Computed values

Q: What does r2SCAN ΔSCF give for an O atom (of a hydroxyl; neighbours Ga at 1.97 Å (which has 5 O), In at 2.22 Å (6 O), In at 2.36 Å (6 O); H at 1.007 Å; 1.01 Å from the defect) at interstitial H (charge -1; as a hydroxyl; nearest metals Ga at 2.4 Å, In at 2.7 Å, Ga at 2.8 Å, Ga at 3.0 Å and Ga at 3.0 Å) in a-In–Ga–Zn–O with cation ratio In:Ga:Zn = 3:2:1 (remark: a learned potential made the glass; metals trap two of the electrons, and in HSE06 such forms are almost never as stable as charge +1; without the cell's charged background, about 0.2 eV higher per unit of positive charge)?
A: The O 1s binding energy relative to the average for oxygen in the defect-free film is 1.02 eV.

Task: estimate the HSE06 ΔSCF on r2SCAN geometries result for an O atom (neighbours Zn at 1.99 Å (which has 4 O), In at 2.14 Å (5 O), In at 2.23 Å (6 O), In at 2.34 Å (6 O)) in a-In–Ga–Zn–O with cation ratio In:Ga:Zn = 4:1:1 (defect-free, quenched sample 6) (remark: not checked against measurements; a learned potential made the glass).
Answer: O 1s binding energy relative to the average for oxygen in the defect-free film 0.03 eV

Task: estimate the r2SCAN ΔSCF result for Se on O's site in β-Ga2O3 [C2/m] (charge +2, on the O site with 3 Ga at 1.84 to 1.94 Å, atom: O with 1 Se at 1.86 Å and 2 Ga at 1.94 to 2.13 Å, 1.9 Å from the defect) (remark: such values missed their lab check).
Answer: O 1s BE shift referenced to the same crystallographic site in the pristine host 2.04 eV, O 1s core-level binding energy shift relative to the average over O sites in the perfect crystal 1.81 eV, initial-state O 1s binding-energy shift with respect to the corresponding site in the pristine crystal 2.55 eV and screening contribution to the O 1s binding-energy shift with respect to the corresponding site in the pristine crystal -0.51 eV

Q: What does LAK ΔSCF on r2SCAN geometries give for the O atom (of those within 4 Å) whose 1s level changes most at an O vacancy (charge 0) in amorphous In-Ga oxide (In:Ga = 3:1) (remark: not checked against measurements; a learned potential made the glass; some sites may ionize in a larger cell; some sites aren't minima in HSE06; some sites include a lasting rearrangement of the glass)?
A: The average O 1s binding energy of the 3 sites bonded to 3 In and 1 Ga minus the average for O in the defect-free film is 0.45 eV, the mean shift in O 1s core-electron binding energy (ΔCEBE) across the 5 sites whose first coordination shell is 4 In, measured from the O average in the defect-free film is 0.02 eV and the average O 1s binding energy of the 3 sites bonded to 1 In and 2 Ga minus the average for O in the defect-free film is 0.15 eV.

Task: estimate the PBEsol ΔSCF on r2SCAN geometries result for an Y substitutional on Hf adjacent to H in an interstitial position in HfZrO4 (hafnium zirconium oxide) [Pc] (polar orthorhombic phase, Hf and Zr in alternate (001) planes, charge 0, atom: O with 1 Zr at 2.06 Å, 1 Hf at 2.09 Å and 1 Y at 2.15 Å, 2.1 Å from the defect) (remark: such values missed their lab check).
Answer: O 1s BE shift referenced to the same crystallographic site in the pristine host -0.23 eV and O 1s core-level binding energy shift relative to the average over O sites in the perfect crystal -0.46 eV

Q: What does r2SCAN ΔSCF give for S on O's site next to Zr on Si's site in alpha-quartz SiO2 [P3221] (charge +2, atom: O with 1 Si at 1.71 Å, 1 S at 1.78 Å and 1 Zr at 2.15 Å, 1.6 Å from the defect) (remark: such values missed their lab check)?
A: The O 1s BE shift vs. pristine crystal is 2.98 eV, the initial-state contribution to the O 1s core-level shift relative to the perfect crystal is 4.03 eV and the final-state term of the O 1s CLS (referenced to the defect-free bulk) is -1.05 eV.

Task: estimate the HSE06 ΔSCF on r2SCAN geometries result for a Ge substitutional on La adjacent to an Y substitutional on La in hexagonal La2O3 [P-3m1] (charge -3, atom: O with 4 La at 2.37 to 3.26 Å and 1 Y at 2.38 Å, 2.4 Å from the defect) (remark: such values missed their lab check).
Answer: O 1s BE shift referenced to the same crystallographic site in the pristine host -0.55 eV and O 1s core-level binding energy shift relative to the average over O sites in the perfect crystal -0.81 eV

Q: What does r2SCAN ΔSCF give for an O atom (of a hydroxyl; neighbours In at 2.13 Å (which has 5 O), In at 2.14 Å (6 O); H at 0.977 Å; 0.98 Å from the defect) at interstitial H (charge +1; as a hydroxyl; nearest metals In at 2.6 Å, In at 2.8 Å, In at 2.8 Å, Ga at 3.3 Å and In at 3.6 Å) in amorphous indium gallium oxide with an atomic In:Ga ratio of 2:1 (remark: a learned potential made the glass; without the cell's charged background, about 0.2 eV higher per unit of positive charge)?
A: The O 1s binding energy relative to the average for oxygen in the defect-free film is 1.16 eV.

Q: What does HSE06 ΔSCF on r2SCAN geometries give for an O atom (neighbours Zn at 1.89 Å (which has 2 O), Zn at 1.92 Å (4 O), Zn at 1.95 Å (4 O); 2.8 Å from the defect) at an O vacancy (charge 0; the missing O was bonded to 4 Zn; nearest metals Zn at 1.4 Å, Zn at 1.4 Å, Zn at 1.7 Å, Zn at 3.1 Å and Zn at 3.4 Å) in amorphous Ga-Zn oxide (Ga:Zn = 1:2) (remark: not checked against measurements; a learned potential made the glass)?
A: The O 1s binding energy relative to the average for oxygen in the defect-free film is -0.95 eV.

Q: What does HSE06 ΔSCF give for an O atom (bonded to 3 Al at 1.80 to 1.82 Å; 2.4 Å from the defect's centre; 3.9 Å into the amorphous Al2O3 from the other interface) at an O vacancy (charge 0; 5.1 Å into the amorphous Al2O3 from the interface) in a stack of HfO2 on Al2O3 (both amorphous) (remark: atoms' shifts narrowly missed their lab check; one small model of the interface)?
A: The EB(O 1s, with defect) − EB(O 1s, same atom without defect) is 0.12 eV.

Q: What does r2SCAN ΔSCF on HSE06 geometries give for an added O atom (bonded to 4 Hf at 2.09 to 2.29 Å; 1.8 Å into the amorphous HfO2 from the interface) at interstitial O (charge 0; 1.8 Å into the amorphous HfO2 from the interface) in a stack of HfO2 on SiO2 (both amorphous) (remark: atoms' shifts narrowly missed their lab check; one small model of the interface; includes a wider rearrangement of the stack; atoms move off their sites)?
A: The O 1s BE shift (reference: mean peak position inside the amorphous HfO2, defect absent) is 0.42 eV.

Task: estimate the RPBE ΔSCF on r2SCAN+rVV10 geometries result for an O atom (bonded to C; O-C 1.14 Å) of intact adsorbed Mo(CO)6 on clean C54 TiSi2(001) surface (coverage 0.64 per nm²) (remark: not checked against measurements; the thin slab distorts; the surface is metastable, as it has a lower form; at best metastable, as a reacted form is lower).
Answer: core-level shift (CLS) of O 1s, after addition of the surface's pre-adsorption work function, with respect to O bound to C in the free hexacarbonylmolybdenum(0) molecule -3.10 eV

Q: What does r2SCAN ΔSCF on r2SCAN+rVV10 geometries give for an O atom (bonded to C, and to Ta of the surface) of intact adsorbed acetic acid on amorphous Ta2O5 with 4.7 OH per nm² (coverage 0.79 per nm²) (remark: not checked against measurements; one small patch, and a learned potential made the glass; the surface is metastable, as it has a lower form; at best metastable, as a reacted form is lower)?
A: The chemical shift ΔEb of the oxygen 1s binding energy relative to oxygen bonded to carbon in AcOH vapour is -0.80 eV, the O 1s BE shift, initial-state part (reference: O bonded to C in gas-phase AcOH) is 0.92 eV and the final-state contribution to the O 1s core-level shift relative to O bonded to C in gas-phase AcOH is -1.72 eV.

Task: estimate the r2SCAN ΔSCF result for an O atom (of a hydroxyl; neighbours Ga at 1.97 Å (which has 5 O), In at 2.15 Å (6 O), Zn at 2.21 Å (5 O); H at 0.997 Å; 1.0 Å from the defect) at interstitial H (charge +1; as a hydroxyl; nearest metals Zn at 2.5 Å, Ga at 2.6 Å, In at 2.6 Å, Ga at 2.8 Å and Ga at 2.8 Å) in a-In–Ga–Zn–O with cation ratio In:Ga:Zn = 1:4:1 (remark: a learned potential made the glass; includes a lasting rearrangement of the glass; without the cell's charged background, about 0.2 eV higher per unit of positive charge).
Answer: O 1s binding energy relative to the average for oxygen in the defect-free film 1.17 eV

Q: What does r2SCAN ΔSCF on HSE06 geometries give for an O atom (bonded to 2 Si at 1.63 Å with an angle of 151°; 6.0 Å from the defect's centre; 5.0 Å into the amorphous SiO2 from the other interface) at interstitial H (charge +1; 4.7 Å into the amorphous SiO2 from the interface) in a stack of SiO2 on Si(001) under 1.5% biaxial tensile strain (remark: atoms' shifts narrowly missed their lab check; one small model of the interface)?
A: The O 1s BE shift (reference: mean peak position inside the amorphous SiO2, defect absent) is 0.56 eV.

Q: What does PBEsol ΔSCF on HSE06 geometries give for an O atom (bonded to 1 Si at 1.61 Å and 1 Zr at 2.04 Å with an angle of 104°; 4.4 Å from the defect's centre; 0.3 Å into the amorphous SiO2 from the interface) at an O vacancy with 2 Al in place of Zr and Hf beside it (charge -2; 0.8 Å into the orthorhombic Hf0.5Zr0.5O2 from the interface) in a stack of amorphous SiO2 with an orthorhombic Hf0.5Zr0.5O2(100) overlayer (remark: atoms' shifts narrowly missed their lab check; one small model of the interface; the alloy is an ordered stand-in; includes a wider rearrangement of the stack; atoms move off their sites)?
A: The EB(O 1s, with defect) − EB(O 1s, same atom without defect) is -1.26 eV, the initial-state contribution to the O 1s core-level shift relative to the same atom without the defect is -1.29 eV and the final-state (screening) contribution to the O 1s binding energy shift relative to the same atom in the defect-free structure is 0.03 eV.

Q: What does LAK ΔSCF on r2SCAN geometries give for an O atom (neighbours Ga at 1.88 Å (which has 4 O), Zn at 1.94 Å (4 O), Zn at 2.00 Å (4 O), Zn at 2.01 Å (4 O)) in amorphous gallium zinc oxide with an atomic Ga:Zn ratio of 1:5 (defect-free, quenched sample 7) (remark: not checked against measurements; a learned potential made the glass)?
A: The O 1s binding energy relative to the average for oxygen in the defect-free film is 0.64 eV.

Q: What does r2SCAN ΔSCF give for a Li substitutional on Mg adjacent to H in an interstitial position in MgO (magnesium oxide) [Fm-3m] (charge 0, atom: O with 1 H at 0.98 Å, 5 Mg at 2.14 to 2.24 Å and 1 Li at 2.48 Å, 1.0 Å from the defect) (remark: such values missed their lab check)?
A: The O 1s BE shift vs. pristine crystal is 2.59 eV, the initial-state contribution to the O 1s core-level shift relative to the perfect crystal is 2.19 eV and the final-state term of the O 1s CLS (referenced to the defect-free bulk) is 0.40 eV.

Q: What does r2SCAN ΔSCF on HSE06 geometries give for an O atom (bonded to 2 Si at 1.65 to 1.67 Å with an angle of 138°; 2.4 Å from the defect's centre; 0.1 Å into the Si0.75Ge0.25 from the Si0.75Ge0.25/SiO2 interface at the channel's upper face) at a Si dangling bond (backed by one Ge, one O and one Si) with added Br (charge 0; 0.2 Å into the Si0.75Ge0.25 from the Si0.75Ge0.25/SiO2 interface at the channel's upper face) in a stack of Si0.75Ge0.25(001) channel strained to Si with HfO2/SiO2 as gate dielectric (remark: atoms' shifts narrowly missed their lab check; one small model of the interface; the alloy is an ordered stand-in)?
A: The EB(O 1s, with defect) − EB(O 1s, same atom without defect) is 0.16 eV.

Q: What does HSE06 ΔSCF give for an O atom (bonded to 3 Al at 1.79 to 1.82 Å; 2.6 Å from the defect's centre; 5.3 Å into the amorphous Al2O3 from the other interface) at an O vacancy with added N (charge 0; spin moment 1 μB; 5.2 Å into the amorphous Al2O3 from the interface) in a stack of Al2O3 on InGa3Zn2O8 (both amorphous) (remark: atoms' shifts narrowly missed their lab check; one small model of the interface; the mean of any spin-split line; includes a wider rearrangement of the stack)?
A: The EB(O 1s, with defect) − EB(O 1s, same atom without defect) is -0.10 eV.

Q: What does HSE06 ΔSCF on r2SCAN+rVV10 geometries give for an O atom (bonded to Mo, and to Si of the surface; O-Mo 1.83 Å, O-surface Si 1.74 Å) of intact adsorbed MoO2Cl2 on bare (100)-oriented silicon surface with asymmetric dimers in a primitive (2×2) pattern (coverage 0.85 per nm²) (remark: not checked against measurements; at best metastable, as a reacted form is lower; less sure, as electrons probably drifted into a level that the hole pulls down)?
A: The chemical shift ΔEb of the oxygen 1s binding energy relative to oxygen bonded to molybdenum in MoO2Cl2 vapour is -2.35 eV.

Task: estimate the r2SCAN ΔSCF result for an O atom (neighbours In at 2.06 Å (which has 5 O), In at 2.10 Å (5 O), In at 2.17 Å (5 O); 2.94 Å from the defect) at interstitial H (charge -1; as H on metal; nearest metals In at 1.8 Å, In at 2.0 Å, Ga at 3.1 Å, Ga at 3.5 Å and Ga at 3.7 Å) in amorphous indium gallium oxide with an atomic In:Ga ratio of 1:1 (remark: not checked against measurements; a learned potential made the glass; usually not the lowest form at this charge; without the cell's charged background, about 0.2 eV higher per unit of positive charge).
Answer: O 1s binding energy relative to the average for oxygen in the defect-free film -0.24 eV

Task: estimate the HSE06 ΔSCF on r2SCAN geometries result for a hydroxyl's O at interstitial H (charge -1; with two electrons trapped on metals) in a-In–Ga–Zn–O with cation ratio In:Ga:Zn = 3:1:2 (remark: a learned potential made the glass; without the cell's charged background, about 0.2 eV higher per unit of positive charge; most sites may ionize in a larger cell; some sites aren't minima in HSE06; some sites include a lasting rearrangement of the glass; most sites are probably less stable than at charge +1).
Answer: average O 1s binding energy of the 3 sites bonded to 1 In and 2 Zn minus the average for O in the defect-free film 0.93 eV

Task: estimate the HSE06 ΔSCF on r2SCAN geometries result for an O atom (neighbours Ga at 1.83 Å (which has 5 O), Ga at 1.84 Å (4 O), Zn at 2.11 Å (5 O)) in amorphous gallium zinc oxide with an atomic Ga:Zn ratio of 5:1 (defect-free, quenched sample 3) (remark: not checked against measurements; a learned potential made the glass).
Answer: O 1s binding energy relative to the average for oxygen in the defect-free film -0.08 eV